Calculated properties

We ran r2SCAN meta-GGA on an O atom (bonded to 3 In; 3.45 Å from the defect) at interstitial H (charge -1; as H on metal; nearest metals Ga at 1.6 Å, In at 2.2 Å, Zn at 3.5 Å, Zn at 3.8 Å and In at 4.0 Å) in low-density amorphous InGaZnO$_{4}$ (4.75 g/cm³) (remark: not checked against measurements; a learned potential made the glass; usually not the lowest form at this charge; without the cell's charged background, about 0.2 eV higher per unit of positive charge; with the core hole its sign may differ) and found that its initial-state O 1s binding-energy shift (relative to its element's mean in the defect-free film) is -0.37 eV and its initial-state O 1s binding-energy shift (relative to the same atom without the defect) is 0.08 eV.